Ca2NbSnO6 (Pmm2), on the lattice of Ca2TiSnO6; DFT-PBEsol; N(E) within ~0.2 eV of EF: 0.237 states/eV per atom
Pb4As (I4/mmm); LAK; N(E) within ~0.2 eV of EF: 0.426 states/eV per atom
rocksalt tantalum monocarbide (Fm-3m); DFT (r2SCAN); N(E) within ~0.2 eV of EF: 0.304 states/eV per atom; ⟨vF⟩: 9.999 10⁵ m/s
NiAs-type molybdenum mononitride (P6_3/mmc), +2% uniaxial strain along [1-100], other dimensions held; DFT (LDA); N(E) within ~0.2 eV of EF: 0.467 states/eV per atom; ⟨vF⟩: 6.893 10⁵ m/s; stress along the uniaxial loading direction (positive for tension): 12.14 GPa
InPd2Sr2 (C2/c), -0.8% uniaxial strain along [001]; DFT-PBEsol; N(E) within ~0.2 eV of EF: 0.411 states/eV per atom; strain energy per atom: 0.306 meV atom⁻¹; stress along the uniaxial loading direction (positive for tension): -0.493 GPa
HgZnF3 (R-3c); DFT-PBEsol; N(E) within ~0.2 eV of EF: 0.468 states/eV per atom
Cd3Ga5 (Pmm2); revPBE+D3; N(E) within ~0.2 eV of EF: 0.354 states/eV per atom
NbW2TiSi4 (Pmm2), +1% uniaxial strain along [010]; DFT (LDA); N(E) within ~0.2 eV of EF: 0.475 states/eV per atom
RuNi (R-3m), +3.6% biaxial strain in the (0001) plane; DFT-PBEsol; N(E) within ~0.2 eV of EF: 1.512 states/eV per atom; ⟨vF⟩: 2.979 10⁵ m/s; strain energy per atom: 51.60 meV atom⁻¹; mean in-plane stress σ∥ (positive = tensile): 17.84 GPa
Al2Ru3Ti (P-3m1); PBE+SOC; N(E) within ~0.2 eV of EF: 0.622 states/eV per atom
NbWSe2Te2 (P3m1), -1.5% biaxial strain in the (0001) plane; r²SCAN+rVV10; N(E) within ~0.2 eV of EF: 0.539 states/eV per atom
ReTiS2Se2, nanosheet; DFT (LDA); N(E) within ~0.2 eV of EF: 0.347 states/eV per atom
NbWCP (Pmma); SCAN; N(E) within ~0.2 eV of EF: 0.466 states/eV per atom
ordered Ta0.5Nb0.5N (Imm2); TPSS (remark: doubtful); N(E) within ~0.2 eV of EF: 0.055 states/eV per atom
Co2Pd4Si3 (Amm2), spins alternating (010) planes; PW91; N(E) within ~0.2 eV of EF: 0.652 states/eV per atom; highest spin magnetic moment among all atomic sites: 0.001 μ_B
Pb2Pd (I4/mcm), -0.5% biaxial strain in the (001) plane; DFT (LDA); N(E) within ~0.2 eV of EF: 0.505 states/eV per atom